Computed values

gaseous MoH(C2H5)(EtCp)2; ωB97X-D3(BJ); electric dipole magnitude: 1.43 D
gaseous Ti(NH2)2Cp2; ωB97X-D3(BJ); electric dipole magnitude: 0.05 D
gaseous Zn2(C6H19N4Si)2(hmds)2 (C6H19N4Si has SMILES CN(C)[Si]([NH-])(N(C)C)N(C)C), from the crystal with space group P21/c, 2 formula units per primitive cell; rev-vdW-DF2; magnitude of the molecular dipole: 0.08 D; average Zn-N bond distance: 1.994 Å
gaseous WH(CH3O)(CO)5; ωB97X-D3(BJ); electric dipole magnitude: 0.46 D
gaseous Sc(C17H29)(C8H8), from the crystal with space group P21/c, 4 formula units per primitive cell, hypothetical packing copied from the Y analogue; rev-vdW-DF2; magnitude of the molecular dipole: 1.85 D; average Sc-C bond distance: 2.430 Å
gaseous V2(OiPr)8, of the crystal in space group P$\bar{1}$, Z = 1 (primitive cell); rev-vdW-DF2; magnitude of the molecular dipole: 0.05 D; lowest vibrational frequency in the harmonic approximation: 17 cm⁻¹; average V-O bond distance: 1.894 Å; mean bridged V-V distance: 3.206 Å
gaseous Lu(C11H24N3)(C5H5)2 (C11H24N3 has SMILES CC(C)[N-]C(=NC(C)(C)C)NC(C)C), from the crystal with space group Pbca, 8 formula units per primitive cell, hypothetical packing copied from the Yb analogue; rev-vdW-DF2; magnitude of the molecular dipole: 4.15 D; average Lu-N bond distance: 2.254 Å; average Lu-C bond distance: 2.606 Å
gaseous InC7H16N, the monomer of In2(C5H10N)2(Me)4 (C5H10N has SMILES [NH-]C1CCCC1), from the crystal with space group P21, hypothetical packing copied from the Al analogue; rev-vdW-DF2; magnitude of the molecular dipole: 0.56 D; lowest vibrational frequency in the harmonic approximation: 12 cm⁻¹